We ran r2SCAN+D3(BJ) on the (100) facet of orthorhombic intermetallic Sr2CaAu (Pnma) (11.9 Å slab) and found that its work function is 2.6 eV.
When a neutral Al vacancy (next to 9 Al and 2 Ru) in RuRhAl12 (Amm2) (28-atom cell, from the pure elements) is calculated with MACE-MPA-0 (machine-learned potential), the defect formation energy is 1.2 eV.
When neutral Ga on the As site (site 2 of 3) in triclinic Al2 As3 Ga6 N5 (P1) (calculated in a cell of 32 atoms) is calculated with r2SCAN, the mean outward shift of the defect site's first shell of neighbours is -0.002 Å and the largest shift of a host atom is 0.123 Å.
When a Se dopant on a Te site in monoclinic SnTe2 (tin telluride) (C2/m) (on 1 of 16 sublattice sites) is calculated with rVV10, the density of states within about 0.4 eV of the Fermi level is 0.628 states/eV per atom.
When a (110)-oriented film of MgC2 (magnesium carbide) (ca. 14 Å thick, outermost carbon exchanged for silicon) is calculated with TASK, the ionization potential is 5.7 eV.
We ran HSE06 on the (010) facet of orthorhombic Mg2ZnSi (magnesium zinc silicide) (Amm2) (11.7 Å slab) and found that its density of states within about 0.2 eV of the Fermi level is 0.296 states/eV per atom.
We ran BLYP on a neutral Bi vacancy in trigonal Bi1 Ge1 Na1 Te3 (P3m1) (24-atom supercell, elemental reference states) (remark: doubtful: it includes the strain energy of another functional's geometry) and found that its defect formation energy is 1.8 eV.
When monoclinic Nb1 S3 Se1 W1 (Pm) is calculated with r2SCAN+D3(BJ), the lattice constant a is 5.706 Å, the lattice constant b is 3.290 Å, the lattice constant c is 6.443 Å, the density is 6.495 g/cm³, the mean distance to the nearest neighbour is 2.435 Å and the β of the conventional cell is 107.2 °.
We ran HSE06 on YScSb2 (P-3m1) and found that its theoretical band gap is 0.0 eV.
When the (100) facet of tetragonal intermetallic FeRhNi2 (I4/mmm) (3.6 Å slab) is calculated with HSE06 (remark: doubtful: it includes the strain energy of another functional's geometry), the surface energy is 2.0 J/m².
When the (001) facet of monoclinic intermetallic MgIn2 (C2/c) (20.6 Å slab) is calculated with vdW-DF3-opt2, the density of states within about 0.2 eV of the Fermi level is 0.388 states/eV per atom.
When triclinic C4 P1 Si27 (P1) (intermediate defect pair) is calculated with MACE-MPA-0 (machine-learned potential), the interaction energy of the pair (negative for attraction) is 0.174 eV.